## Zr4HfSe10 (space group C2/m, #12)
r2SCAN+D3(BJ) results
formation enthalpy: -1.57 eV atom⁻¹

## CuBa2O3 (space group Immm, #71)
r2SCAN+rVV10 results
formation enthalpy: -2.25 eV atom⁻¹

## Sr2TeSe5 (space group Cmm2)
AM05 results
formation enthalpy: -1.06 eV atom⁻¹

## ZrLa2SrO6 (space group R3, #146)
DFT (PBEsol) results
formation enthalpy: -3.36 eV atom⁻¹

## NiPdGe (space group P-62m)
SOGGA results
formation enthalpy: -0.42 eV atom⁻¹

## Mg2IrSi2 (space group P4/mbm)
MACE-MPA-0 (machine-learned potential) results
formation enthalpy: -0.41 eV atom⁻¹

## Cu4Y (space group I4/mmm, #139)
BEEF-vdW results
remark: doubtful: it includes the strain energy of another functional's geometry
formation enthalpy: -0.14 eV atom⁻¹

## CoIr2Ru2 (space group R3m, #160)
DFT (PBEsol) results
formation enthalpy: 0.06 eV atom⁻¹

## HgAg2Yb3Ge3 (space group Amm2, #38)
MACE-MPA-0 (machine-learned potential) results
formation enthalpy: -0.52 eV atom⁻¹

## Pt3Ru2Cr (space group Amm2, #38)
r2SCAN-L results
remark: doubtful: it includes the strain energy of another functional's geometry
formation enthalpy: -0.01 eV atom⁻¹

## MoCu2Cl6 (space group R-3, #148)
HSE06+D3(BJ) results
remark: doubtful: it includes the strain energy of another functional's geometry
formation enthalpy: -0.83 eV atom⁻¹

## Rh2La2MgLiSi4 (space group C222, #21)
DFT (PBEsol) results
remark: doubtful: it relaxed to a cell whose proportions differ from the given one's by over 8%
formation enthalpy: -0.75 eV atom⁻¹

## RhZn2Ga (space group P63/mmc)
optB88-vdW results
remark: doubtful: it includes the strain energy of another functional's geometry
formation enthalpy: -0.29 eV atom⁻¹

## Zn6S2SeTe3 (space group Cm, #8)
OFR2 results
formation enthalpy: -0.63 eV atom⁻¹

## AlIrMo (space group Imma, #74)
optB86b-vdW results
remark: doubtful: it includes the strain energy of another functional's geometry
formation enthalpy: -0.36 eV atom⁻¹

## Pt3Co4Rh (space group C2/m, #12)
MACE-MPA-0 (machine-learned potential) results
formation enthalpy: -0.01 eV atom⁻¹

## Nb3Co4Ge4 (space group Immm)
SevenNet-0 (machine-learned potential) results
formation enthalpy: -0.38 eV atom⁻¹

## Pb3BiRu2 (space group C2/m, #12)
DFT (PBEsol) results
formation enthalpy: 0.29 eV atom⁻¹

## BiIn2Sr (space group Pmmn, #59)
MS0 results
remark: doubtful: it includes the strain energy of another functional's geometry
formation enthalpy: -0.37 eV atom⁻¹

## La5P4Sb (space group C2/m, #12)
r2SCAN+SOC results
remark: doubtful: it includes the strain energy of another functional's geometry
formation enthalpy: -1.74 eV atom⁻¹

## Sn2Pd5Ag3Au2 (space group Cm, #8)
DFT (PBEsol) results
formation enthalpy: -0.21 eV atom⁻¹

## SnSiS2Te2 (space group P2_1, #4)
MS0 results
remark: doubtful: it includes the strain energy of another functional's geometry
formation enthalpy: -0.27 eV atom⁻¹

## MgGe2I6 (space group C2/m, #12), isolated sheet, 1 ML
rVV10 results
formation enthalpy: -0.86 eV atom⁻¹

## CaPtO3 (space group P6322)
HSE06 hybrid DFT results
formation enthalpy: -1.58 eV atom⁻¹